DFT results

Crystal & Symmetry & Case & Theory & Electron affinity [eV] \\
\hline
Al$_{4}$B$_{6}$O$_{15}$(11$\bar{2}$0) surface & R3, #146 & outermost layer O, subsurface B, from the bulk band edges & r²SCAN & 1.9 \\
Ca$_{2}$Fe$_{7}$O$_{11}$(110) surface & C2/m, #12 & outermost layer O (out of FeO$_{2}$), subsurface Fe, from the bulk band edges & HSE & 3.4 \\